rev-vdW-DF2 gives SiFCH3(a) → CH3(a) + SiF(a) on the ruthenium (0001) surface (remark: this method missed its lab check) an activation barrier from the adsorbed reactant of 0.25 eV.

PBEsol ΔSCF on r2SCAN+rVV10 geometries gives an O atom (bonded to 2 H, and to Si of the surface; donating an H bond to O) of intact adsorbed H2O on dried a-SiO2 with strained, exposed Si atoms and 1.4 free OH groups per nm² (coverage 0.69 per nm²) (remark: its lab check passed, but had no case like this; one small patch, and a learned potential made the glass; the surface is metastable, as it has a lower form; at best metastable, as a reacted form is lower) a core-level O 1s binding energy (from the vacuum level of the adsorbate-free surface, calibrated to one measured line) of 541.53 eV and a core-level O 1s binding-energy shift (relative to the substrate's own line) of 3.36 eV.

r2SCAN+rVV10//rev-vdW-DF2 gives Ni(acac)2 adsorbed on Al/Ni-terminated NiAl(110) precovered with 21.9 Ni per nm² (1.64 nm² cell, acac: acetylacetonate) (remark: the same calculation in rev-vdW-DF2 missed its lab check on clean surfaces; may include the slab's own magnetism; the program warned about an electronic state; it binds differently on the clean surface) a change in adsorption energy from the clean surface (positive if weaker) of -1.06 eV.

rev-vdW-DF2 gives the sublimation of Sn2F4 (molecules joined by long bonds, space group C2/c, 4 formula units per primitive cell) (remark: this method missed its lab check on differences between like compounds; this functional's sublimation energies depend on the pseudopotentials) a static sublimation energy (no vibrations) of 172.7 kJ/mol, a sublimation enthalpy at 298 K of 169.4 kJ/mol, an energy to separate the crystal into unrelaxed molecules of 384.0 kJ/mol and an energy change of a free molecule on relaxing from its shape in the crystal of -211.3 kJ/mol.